DFT results

We ran transition-state theory on optB88-vdW//r²SCAN+rVV10 on the reaction O-[C4H12NSi]* + WF6 → O-WF5* + [C4H12NSi]F at a full inhibitor layer of bis(dimethylamino)dimethylsilane (bound by SiMe2(NMe2)2 + H* → SiC4H12N* + C2H7N; 1.8 per nm²) on OH-terminated amorphous Al₂O₃ (7.2 OH nm⁻²) (surface cell area 1.11 nm², p = 10 Pa) (remark: not checked against measurements; an unconfirmed saddle; one patch of a glass that a learned potential made; the slab has a lower form; with estimated vibrations) and found that its log k (base 10, k in s⁻¹) for the surface reaction from the adsorbed state at 400 °C is 1.5.
When the reaction [C2H3O2]* + Ru(C6H6)(chd) → [C2H3O2]Ru(C6H6)* + chd (Ru(C6H6)(chd) = (benzene)(1,3-cyclohexadiene)ruthenium) at a full inhibitor layer of acetic acid (bound by AcOH + OH* → C2H3O2* + H2O; 0.7 per nm²) on model SiOCH: methylated a-SiO₂, 2.8 Si-CH₃ nm⁻², 1.4 OH nm⁻² (surface cell area 1.45 nm², p = 10 Pa) is calculated with transition-state theory on optB88-vdW//r²SCAN+rVV10 (remark: not checked against measurements; from a constrained structure, not a true saddle; one patch of a glass that a learned potential made; the products lie above the transition state; the slab may have a lower form; with estimated vibrations), the log k (base 10, k in s⁻¹) for the surface reaction from the adsorbed state at 250 °C is -16.1.
We ran transition-state theory on HSE06-D3(BJ)//r²SCAN+rVV10 on the reaction Hf(NMe2)4 → HfC8H24N4* (in which the surface's N-Si bond parts; Hf(NMe2)4 = tetrakis(dimethylamido)hafnium) on amorphous Si3N4 with 4.3 NH2 and 4.3 NH per nm² (1.16 nm² cell, gas at 10 Pa) (remark: r2SCAN+rVV10 missed its lab check on sticking probabilities; its edge-sharing tetrahedra may be unusually reactive; one patch of a glass that a learned potential made; the adsorbed molecule has a nearly broken bond; the slab has a lower form; with estimated vibrations) and found that its log k (base 10, k in s⁻¹) for the surface reaction from the adsorbed state at 250 °C is 0.8.
When the reaction [CH3O3S]* + Hf(NMe2)4 → NMe2* + [CH3O3S]Hf(NMe2)3* (Hf(NMe2)4 = tetrakis(dimethylamido)hafnium) at a full inhibitor layer of methanesulfonic acid (bound by MeSO3H + OH* → CH3SO3* + H2O; 4.2 per nm²), less one molecule per cell, on OH-terminated amorphous HfO₂ (6.7 OH nm⁻²) (surface cell area 1.19 nm², p = 10 Pa) is calculated with transition-state theory on optB88-vdW//r²SCAN+rVV10 (remark: not checked against measurements; from a constrained structure, not a true saddle; one patch of a glass that a learned potential made; the reference layer relaxed to a lower form; with estimated vibrations), the log k (base 10, k in s⁻¹) for the surface reaction from the adsorbed state at 250 °C is -0.3.
When the reaction [C4H9S]* + TiCl4 → Cl* + [C4H9S]TiCl3 at a full inhibitor layer of butanethiol (bound by BuSH → C4H9S* + ½ H2; 5.7 per nm²), less one molecule per cell, on clean (0001) surface of ruthenium (surface cell area 1.57 nm², p = 10 Pa) is calculated with transition-state theory on optB88-vdW//r²SCAN+rVV10 (remark: not checked against measurements; each molecule is taken to wait as the bound ion; from a constrained structure, not a true saddle; the adsorbed precursor is ionized, so this holds only at about one per cell; the products lie above the transition state; the top may be a constrained point on the way into the layer; with estimated vibrations), the log k (base 10, k in s⁻¹) for the surface reaction from the adsorbed state at 250 °C is 4.8.
When the reaction SiH(NMe2)3 → SiH(NMe2)2* + NMe2* (SiH(NMe2)3 = tris(dimethylamino)silane) at a full inhibitor layer of (dimethylamino)trimethylsilane (bound by SiMe3(NMe2) → SiC5H14N* + ½ H2; 2.0 per nm²) on clean (110) surface of tungsten (surface cell area 1.48 nm², p = 10 Pa) is calculated with transition-state theory on rev-vdW-DF2//r²SCAN+rVV10 (remark: not checked against measurements; an unconfirmed saddle; other bonds change too; the inhibitors move aside, over an unknown barrier; with estimated vibrations), the log k (base 10, k in s⁻¹) for the surface reaction from the adsorbed state at 250 °C is -4.6.